DFT results

Compound; Space group; Case; Theory; Result
TaMo3S8; P-6m2; +1.5% biaxial strain in the (0001) plane; PBE+D3(BJ); "energy relative to the unstrained cell 5.817 meV/atom; mean in-plane stress, positive in tension 3.810 GPa"
Ba2SrTi3O9; Amm2; uniaxial strain ∥ [100]: -0.75%; PBE; "energy relative to the unstrained cell 0.435 meV/atom; uniaxial stress, positive in tension -1.412 GPa"